crystal & system & theory & C–Al bond length before bond breaking [Å] \\
\hline
otherwise unpassivated AlSb(110) surface & reaction C2H5* → C2H5(g) (desorption of a radical) at a surface Al atom, next to an unterminated Sb atom, 1.61 nm² supercell & r2SCAN+rVV10 & 1.97 \\